DFT results

r²SCAN + Boltzmann transport with a constant relaxation time run on GeIn4La3 (I4/mcm), r2SCAN lattice parameters and atomic positions (remark: this method missed its lab check on Hall coefficients for a constant mean free path; the mean Hall coefficient's sign depends on the scattering that is assumed) finished: ordinary RH (B ∥ a, B → 0, 295 K) = -7.24 ×10⁻¹⁰ m³/C, low-field ordinary Hall coeff. (295 K, B ∥ c, n-type negative) = 13.3 ×10⁻¹⁰ m³/C, low-field ordinary Hall constant at 295 K, averaged over field directions (positive if hole-like) = -0.386 ×10⁻¹⁰ m³/C
transition-state theory on rev-vdW-DF2//r²SCAN+rVV10 run on bare tungsten(110), bis(tert-butylimido)bis(dimethylamido)molybdenum adsorbed on a full inhibitor layer of bis(dimethylamino)dimethylsilane (bound by SiMe2(NMe2)2 → SiC4H12N* + C2H6N*; 1.3 per nm²), less one molecule per cell,, A = 1.48 nm², P = 10 Pa (remark: not checked against measurements; with estimated vibrations) finished: log10 of the equilibrium fractional coverage by the intact molecule at 250 °C, ignoring reactions = -7.8
B2GP-PLYP-D3(BJ)//ωB97X-D3(BJ) run on the gas-phase dissociation BClI → BI + Cl (remark: not checked against measurements) finished: D_0 = 3.79 eV
HSE06 on r²SCAN+rVV10 geometries run on O-deficient, Ga-doped monoclinic Hf0.5Zr0.5O2 (P21/c), 12.5% of cation sites holding Ga and 3.12% of O sites empty for charge neutrality, epitaxially strained to the (111) plane of the polar phase at -2% biaxial strain, in its own lowest-energy orientation, single Hf14Zr14Ga4O62 SQS (remark: not checked against measurements; the monoclinic phase is strongly distorted) finished: computed Eg (counting any defect levels) = 5.3 eV
r²SCAN run on zinc-blende SiGe (F-43m), interstitial O next to interstitial O, an ordered alloy, in its lowest form at each charge (remark: not checked against measurements) finished: lowest principal elastic dipole moment at charge 0 (positive sign: defect expands the lattice) = 4.9 eV, middle principal value of the elastic dipole tensor Pij at q = 0 (positive = expands the crystal) = 10.8 eV, P1 in the 0 charge state (elastic dipole principal values ordered P1 ≥ P2 ≥ P3, positive for dilatation of the crystal) = 16.9 eV
LAK on r²SCAN geometries run on amorphous InGaZnO4 of low density (5.24 g/cm³), O atom (bonded to 1 In and 3 Zn; 3.14 Å from the defect) at an O vacancy holding one H (charge +1; as H on metal; the missing O was bonded to 2 In and 2 Zn; nearest metals Zn at 1.7 Å, In at 2.3 Å, Zn at 2.4 Å, In at 2.8 Å and Zn at 4.3 Å) (remark: such values missed their lab check; a learned potential made the glass; includes a lasting rearrangement of the glass) finished: nuclear quadrupole coupling constant C_Q of ¹⁷O = 2.87 MHz
scalar-relativistic r²SCAN run on Cd–Os pair (neutral atoms, isolated), projectile: Os, target: Cd at rest, energy: lab frame, scattering: classical, potential: repulsive part, state: lowest found (remark: not checked against measurements) finished: nuclear stopping cross-section εn at an incident energy of 269 eV = 683 eV Å², nuclear stopping cross-section εn at an incident energy of 808 eV = 1330 eV Å², nuclear stopping cross-section εn at an incident energy of 2692 eV = 2580 eV Å², nuclear stopping cross-section εn at an incident energy of 8077 eV = 4400 eV Å²
rev-vdW-DF2 run on adsorbed AlH(CH3)2I on Al/Sc-terminated Al3Sc(111) (remark: some starts fell apart, so it may be short-lived) finished: r(Al–I) within the adsorbate = 2.67 Å